Simulation summary

PBEsol + Landauer transport run on W in the Σ = 5 (310) symmetric tilt boundary of fcc Cu, tilt axis [001], solute in place of Cu, solute density per area 2.47 nm⁻² (remark: the same calculation in r2SCAN missed its lab check on pure metals' clean boundaries; may not be converged) finished: ΔγGB (specific resistance change from the clean GB) = 0.484 fΩ m², AR = 0.635 fΩ m², electron reflection coefficient R (mean) = 42.2 %, Landauer–Büttiker conductance per unit area = 0.6640 ×10¹⁵ S/m²
PBEsol + Landauer transport run on Al at the Σ9 (221)[1-10] symmetric tilt grain boundary in bcc Mo, substituting for Mo, 3.36 solute atoms per nm² (remark: the same calculation in r2SCAN missed its lab check on pure metals' clean boundaries; may not be converged) finished: ΔγGB (specific resistance change from the clean GB) = 0.193 fΩ m², AR = 1.04 fΩ m², electron reflection coefficient R (mean) = 56.2 %, Landauer–Büttiker conductance per unit area = 0.5415 ×10¹⁵ S/m²
LAK + Landauer transport run on Ni substituting for Al at the Σ5 (210)[001] symmetric tilt grain boundary in CsCl-type NiAl, 2.73 solute atoms per nm² (remark: the same calculation in r2SCAN missed its lab check on pure metals' clean boundaries; may not be converged) finished: ΔγGB (specific resistance change from the clean GB) = 0.181 fΩ m², AR = 1.03 fΩ m², electron reflection coefficient R (mean) = 51.1 %, Landauer–Büttiker conductance per unit area = 0.4951 ×10¹⁵ S/m²
r²SCAN + Landauer transport run on Mn at the Σ11 (113)[1-10] symmetric tilt grain boundary in fcc Ir, substituting for Ir, 2.72 solute atoms per nm² (remark: this method missed its lab check on pure metals' clean boundaries; what a magnetic solute adds depends strongly on the functional; may not be converged) finished: ΔγGB (specific resistance change from the clean GB) = 0.121 fΩ m², AR = 0.406 fΩ m², electron reflection coefficient R (mean) = 45.2 %, Landauer–Büttiker conductance per unit area = 1.115 ×10¹⁵ S/m²
LDA + Landauer transport run on Co at the (10-11)[1-210] symmetric tilt grain boundary in hcp Ru, substituting for Ru, 2.53 solute atoms per nm² (remark: the same calculation in r2SCAN missed its lab check on pure metals' clean boundaries; what a magnetic solute adds depends strongly on the functional; the functionals differ on the solute's moment; may not be converged; its magnetic state is unsure) finished: ΔγGB (specific resistance change from the clean GB) = 0.035 fΩ m², AR = 0.318 fΩ m², electron reflection coefficient R (mean) = 34.0 %, Landauer–Büttiker conductance per unit area = 1.071 ×10¹⁵ S/m²
LAK + Landauer transport run on RuAl (CsCl structure) Σ3 (112)[1-10] STGB containing Cu substituted for Al, solute coverage 2.29 atoms/nm² (remark: the same calculation in r2SCAN missed its lab check on pure metals' clean boundaries; a lower, rearranged form isn't counted; may not be converged) finished: ΔγGB (specific resistance change from the clean GB) = 0.169 fΩ m², AR = 0.866 fΩ m², electron reflection coefficient R (mean) = 54.2 %, Landauer–Büttiker conductance per unit area = 0.6254 ×10¹⁵ S/m²
r²SCAN + Landauer transport run on Cu at the (221)[1-10] Σ9 STGB of fcc Rh, solute in place of Rh, solute density per area 4.62 nm⁻² (remark: this method missed its lab check on pure metals' clean boundaries; may not be converged) finished: ΔγGB (specific resistance change from the clean GB) = 0.163 fΩ m², AR = 0.567 fΩ m², electron reflection coefficient R (mean) = 56.1 %, Landauer–Büttiker conductance per unit area = 0.9895 ×10¹⁵ S/m²
PBEsol + Landauer transport run on interstitial C at the Σ11 (113)[1-10] symmetric tilt grain boundary in fluorite CoSi2, solute coverage 1.07 atoms/nm² (remark: the same calculation in r2SCAN missed its lab check on pure metals' clean boundaries; may not be converged) finished: ΔγGB (specific resistance change from the clean GB) = 0.16 fΩ m², AR = 2.03 fΩ m², electron reflection coefficient R (mean) = 62.2 %, Landauer–Büttiker conductance per unit area = 0.3063 ×10¹⁵ S/m²